DFT results

According to PBEsol+D3, Ga3AlP2As2 (Fmm2) (+1.5% biaxial strain in the (100) plane) has an energy relative to the unstrained cell of 4.983 meV/atom and a mean in-plane stress, positive in tension of 2.457 GPa.
At the DFT-r2SCAN level, In4SnSe8 (R3m) (-1.5% uniaxial strain along [1-100]) shows an energy relative to the unstrained cell of 0.782 meV/atom and a uniaxial stress, positive in tension of -0.595 GPa.
According to PET-MAD-S 1.6 (machine-learned potential), Cd2Zn4STe2Se3 (Cm) (-1% biaxial strain in the (001) plane) has an energy relative to the unstrained cell of 1.717 meV/atom and a mean in-plane stress, positive in tension of -1.070 GPa.
At the DFT-r2SCAN level, Mg6GeO8 (Fm-3m) (+1.6% biaxial strain in the (001) plane, other dimensions held) shows an energy relative to the unstrained cell of 5.006 meV/atom and a mean in-plane stress, positive in tension of 5.384 GPa.